Simulation summary

Zr4NiIn (space group P4/mcc), at 6 GPa
functional: v2-sregTM
density of states within about 0.4 eV of the Fermi energy: 1.303 states/eV per atom

BeMg2Te3 (space group Cmc2_1)
functional: DD-r²SCANH
threshold energy for strong absorption (10 per micrometer): 4.591 eV
reflectivity R(λ = 589 nm): 16.90 %
index of refraction at 589 nm: 2.396
optical constant k at λ = 589 nm: 0.000
optical constant k at λ = 193 nm: 2.477

AuO2Y (space group P6_3/mmc)
functional: HSE06@PBE
calculated energy gap: 3.4 eV

HfMo2Se8 (space group P-3m1)
functional: rVV10
remark: without LO-TO splitting
highest Γ-point phonon frequency: 349 cm^-1

AuMg3Rh4 (space group I4/mmm)
functional: GGA-PBEsol
V/N: 15 Å3/atom

Cl6Hf2K (space group P-31m)
functional: HSE
density of states within about 0.2 eV of the Fermi energy: 0.644 states/eV per atom

NiSe2 (space group C2/m), ε_biax = +2.4% in the (001) plane
functional: r²SCAN
d_max from Ni to its first coordination shell: 2.564 Å
out-of-plane strain normal to (001): -2.338 %

FeZn6 (space group Fm-3m), ε_biax = +1% in the (111) plane
functional: PBEsol+DMFT
calculated energy gap: 0.0 eV

KTlO (space group C2/m)
functional: vdW-DF
calculated energy gap: 1.3 eV

massicot (OPb), (100) biaxial strain, ε∥ = +3.6%, ε⊥ = 0
functional: r²SCAN+rVV10
mean NN distance: 2.228 Å
shortest O–X distance (X in the first shell): 2.228 Å
d_max from O to its first coordination shell: 2.540 Å

FeMnNi5Pt (space group Amm2), ε_[100] = +3%, uniaxial
functional: LDA
density of states within about 0.2 eV of the Fermi energy: 0.816 states/eV per atom
DOS spin polarization near EF: -24.91 %
maximum local spin moment: 3.268 Bohr magnetons

MoZr7 (space group P4/mmm)
functional: r²SCAN
V/N: 22 Å3/atom